Compound  Case  Method  Remark  Vibrational frequency in the harmonic approximation [cm⁻¹]
alpha-cristobalite SiO2 (101) surface carrying 4.9 × 10¹⁴ single silanols/cm²  band of the Si-O stretch of O bonded to Si and Ta (mixed with the motion of the slab's own bonds; one mode per cell) at the reacting site before the step Ta-O-H* + HfCl4 → Ta-O-HfCl3* + HCl (earlier: TaCl5 binds at O-H and loses Cl as HCl, then H2O replaces the grafted group's Cl with OH, releasing HCl (four times)), 1.6 nm² cell  DFT (PBEsol)  such values missed their lab check in r2SCAN+rVV10  1019